Computed values

formula	space group	system	functional	distance from the Pt atom to its nearest neighbour, N (charge -4) [Å]	displacement of the Pt atom from the lattice site (charge -4) [Å]
β-Si3N4	#176	Pt_Si defect	DD-RSH-CAM	2.03	0.78